B on C's site near the interface of SiO2 on the polar faces of 4H-SiC, 3.8 Å into the 4H-SiC from interface 1, the Si face, (0001), of 4H-SiC against SiO2 by r²SCAN (remark: one site in one model; one charge is only metastable; the same calculation in HSE06 missed its lab check) -> position of the +1/0 charge transition level relative to the valence-band maximum of 4H-SiC -0.16 eV
C-for-Si substitution in the near-interface region of the Al2O3/4H-SiC(0001) stack, in 4H-SiC, 0.6 Å from C-face Al2O3/4H-SiC(000-1) interface 2, site coordinated by 4 C by r²SCAN (remark: one site in one model; includes a wider rearrangement of the stack; not converged with the cell's size; the same calculation in HSE06 missed its lab check) -> position of the -1/-2 charge transition level relative to the valence-band maximum of 4H-SiC 2.48 eV